Computed values

1. Zr₄AlC₂As (P6̄m2, #187): DFT-r2SCAN volume 17 Å³ per atom
2. Ti₄TaCu₃ intermetallic (P4/mmm, #123): DFT-PBEsol (remark: without LO-TO splitting) highest zone-center phonon 236 cm⁻¹